First-principles data

According to DFT (PBEsol), the (100) surface of CrCo3 [I4/mmm] (3.5 Å film) has an E<sub>surf</sub> of 3.45 J m-2.